First-principles data

1. tetragonal NaRuFeP2 (I-4m2): PET-OMat-S (machine-learned potential) B<sub>0</sub> 84 GPa
2. Ni<sub>9</sub>AlSn<sub>2</sub> (P4/mmm): MACE-MPA-0 (machine-learned potential) B<sub>0</sub> 170 GPa
3. Zr<sub>3</sub>Pt<sub>4</sub>As<sub>4</sub> (I-42m), same cell size and shape as Zr<sub>3</sub>Pt<sub>4</sub>Sb<sub>4</sub>: r2SCAN B<sub>0</sub> 69 GPa
4. Mg<sub>4</sub>CdZnS<sub>6</sub> (P2/m): SevenNet-l3i5 (machine-learned potential) B<sub>0</sub> 73 GPa
5. Ti<sub>3</sub>Ge (Pm-3n): r2SCAN B<sub>0</sub> 132 GPa
6. Cr<sub>4</sub>Al (I4/m): HSE06 B<sub>0</sub> 242 GPa
7. LaPdAs (I4<sub>1</sub>md): MACE-MPA-0 (machine-learned potential) B<sub>0</sub> 85 GPa
8. Ti<sub>3</sub>WCu<sub>2</sub> (P4/mmm): PBEsol B<sub>0</sub> 156 GPa
9. Sc<sub>3</sub>Ni<sub>2</sub>Ag<sub>3</sub> (P-62m): r2SCAN B<sub>0</sub> 100 GPa
10. YC<sub>2</sub> (C2/m): PBEsol B<sub>0</sub> 119 GPa
11. MnRhNiZn (Pmmm): PBEsol B<sub>0</sub> 189 GPa
12. Y2CN2O2 (P63/mmc): PBEsol B<sub>0</sub> 130 GPa
13. Li<sub>3</sub>VSSe<sub>3</sub> (R3m): SevenNet-0 (machine-learned potential) B<sub>0</sub> 13 GPa
14. Al<sub>2</sub>TaNbO<sub>8</sub> (Cm): SevenNet-0+D3(BJ) (machine-learned potential) B<sub>0</sub> 182 GPa
15. Fe<sub>5</sub>CoRh<sub>2</sub> (P4/mmm): PBEsol B<sub>0</sub> 217 GPa
16. LaY<sub>4</sub> (I4/m): r2SCAN B<sub>0</sub> 35 GPa
17. Hf<sub>4</sub>Mo (R-3m): PBEsol B<sub>0</sub> 129 GPa
18. Ta<sub>3</sub>W<sub>2</sub>Mo<sub>3</sub> (Imm2): EAM (force field) B<sub>0</sub> 246 GPa
19. W2RuPt9 (P4/mmm): HSE06 B<sub>0</sub> 290 GPa
20. CaAuLi<sub>3</sub> (I4mm): r2SCAN B<sub>0</sub> 22 GPa
21. La<sub>3</sub>In<sub>4</sub>Ge<sub>2</sub> (C2/m): HSE06 B<sub>0</sub> 57 GPa
22. In<sub>4</sub>Pb (P-3m1): MACE-MPA-0 (machine-learned potential) B<sub>0</sub> 32 GPa
23. Nb<sub>2</sub>Fe<sub>3</sub>Mo (R-3m): PBEsol B<sub>0</sub> 258 GPa
24. AgPtAu<sub>6</sub> (I4/mmm): EAM (force field) B<sub>0</sub> 167 GPa